Simulation summary

Crystal, Case, Theory, Remark, Length of its Br-Al bond to the surface (before the kick) [Å], Bader charge of the kicked Br (before the kick) [e], Mean Bader charge of the Al bonded to it (before the kick) [e]
"OH-bearing amorphous Al2O3 in reconstructed form, with OH exchanged for Br at 0.9 per nm²", "recoil ejection of Br from the surface, Br coordinated to 1 Al of the surface, topmost atom 0.55 Å higher, Br kicked straight out along the normal, lateral cell area 1.11 nm², 0 K", r2SCAN meta-GGA, a learned potential made the glass, 2.34, -0.78, 2.44